First-principles data

crystal; case; method; remark; result
interstitial O at the coincidence interface of Si-terminated CoSi2(111) with N-terminated wurtzite AlN(000-1); most stable interstitial site that displaces no host atom, one solute atom per 1.10 nm², matched at 9:13 surface cells, rotated by 13.9°, AlN strained by 0.7% and 0.7%; DFT-r2SCAN; "not checked against measurements; an idealized interface, with no sites tried inside the AlN; a lower, rearranged form isn't counted; may not be fully relaxed"; solute segregation energy from a bulk interstitial position in CoSi2 (negative for binding) -2.17 eV
interstitial oxygen at the coincidence interface joining Si-terminated CoSi2(111) and N-terminated WC-type TaN(0001); 0.86 nm² of interface per solute atom, surface cell ratio 7:12, relative rotation 10.9°, residual TaN strain -2.2% / -2.2%; RPBE; "not checked against measurements; an idealized interface, with no sites tried inside the TaN; a lower structure may exist; the clean interface may be only metastable"; most negative segregation energy from an interstitial site in bulk CoSi2 (negative if segregation is favoured) -1.58 eV